Simulation summary

formula; space group; functional; E_form [eV/atom]
yttrium platinum antimonide; F-43m, No. 216; PBEsol; -1.23